DFT (r2SCAN) run on the CsCl-type NiAl(110) / CsCl-type RuAl(110) junction, listed from the bottom up, strained by up to 2.1%, close-packed rows parallel (remark: an idealized interface) finished: net Bader charge per unit area of the lower NiAl = 4.1 e/nm², Q_Bader/A of the upper RuAl = -4.1 e/nm²
DFT (r2SCAN) run on the CsCl-type NiAl(110) / C11b WSi2(110) junction, listed from the bottom up, matched at 8:5 surface cells, strained by up to 1.6%, each crystal's close-packed rows turned from the last one's by 24° (remark: an idealized interface) finished: net Bader charge per unit area of the lower NiAl = 1.7 e/nm², Q_Bader/A of the upper WSi2 = -1.7 e/nm²
DFT (r2SCAN) run on CsCl-type NiAl(110) / 4 atomic planes of bcc W(110) / CsCl-type NiAl(110) junction, written from the bottom layer up, lattice-matched with 4:6:4 surface cells, strains up to 2.9%, close-packed rows misoriented by 16° at the lower interface and 16° at the upper (remark: an idealized interface) finished: net Bader charge per unit area of the lower NiAl = 2.1 e/nm², net charge per unit area of the W from Bader analysis = -4.2 e/nm², Q_Bader/A of the upper NiAl = 2.1 e/nm²
DFT (r2SCAN) run on the CsCl-type NiAl(110) / about 10 Å of melt-quenched W2N / CsCl-type NiAl(110) junction, the lowest in energy of 3 small samples, listed from the bottom up, close-packed rows parallel (remark: a learned potential made the glass; the film has reacted with the leads) finished: net Bader charge per unit area of the lower NiAl = 4.7 e/nm², net sheet charge density of the W2N (Bader partitioning) = -7.3 e/nm², Q_Bader/A of the upper NiAl = 2.6 e/nm²
DFT (r2SCAN) run on the CsCl-type NiAl(110) / C11b MoSi2(110) junction, listed from the bottom up, matched at 8:5 surface cells, strained by up to 1.7%, each crystal's close-packed rows turned from the last one's by 24° (remark: an idealized interface) finished: net Bader charge per unit area of the lower NiAl = 1.3 e/nm², Q_Bader/A of the upper MoSi2 = -1.3 e/nm²